First-principles data

trigonal Ti<sub>3</sub>MoCo<sub>2</sub> (P-3m1, No. 164) by MACE-MPA-0 (machine-learned potential) => incompressibility 182 GPa
monoclinic Nb<sub>2</sub>GeO<sub>6</sub> (C2/c, No. 15) by r²SCAN => average Ge-site bond length (4 nearest neighbors) 2.114 Å
orthorhombic LaAuCu<sub>2</sub> (Cmcm, No. 63) by HLE17 => N(E) within ~0.2 eV of E<sub>F</sub> 0.875 states/eV per atom
rhombohedral TaWTi<sub>3</sub>C<sub>5</sub> (R3m, No. 160) by PBEsol+DMFT => largest long-lived d-shell local moment in the paramagnetic state 0.059 Bohr magnetons, instantaneous d-shell moment (maximum over sites) 1.505 Bohr magnetons, quasiparticle mass enhancement 1.035
CuAgIrBr6 (R3), -1.2% biaxial strain in the (0001) plane by LDA (remark: doubtful: the smearing may have much effect on the result) => net magnetization 0.07 μB per atom
GaAl3P3Sb (R3m) by PBEsol => incompressibility 75 GPa
orthorhombic Pt<sub>5</sub>Cu<sub>3</sub> (Cmmm, No. 65) by EAM (force field) => incompressibility 226 GPa
tetragonal Y<sub>2</sub>AuAg<sub>3</sub> (P4mm, No. 99) by HSE06 => N(E) within ~0.2 eV of E<sub>F</sub> 0.267 states/eV per atom
tetragonal TaSiNi<sub>12</sub>Ga<sub>2</sub> (I4/mmm, No. 139) by PBEsol => N(E) within ~0.4 eV of E<sub>F</sub> 0.753 states/eV per atom
tetragonal SnCd<sub>3</sub>Se<sub>4</sub> (I4/mmm, No. 139) by PET-OMat-S (machine-learned potential) => frequency of the lowest Γ-point optical mode (negative values denote imaginary frequencies) 34.79 cm⁻¹
PbSrPBr (R3m), +1% uniaxial strain along [1-100] by vdW-DF-cx => m<sub>e</sub>* 0.29 m_e
orthorhombic Nb<sub>3</sub>B<sub>4</sub> (Immm, No. 71) by r2SCAN-L => calculated bandgap 0.00 eV [experiment: band gap 0 eV (metallic, no gap)]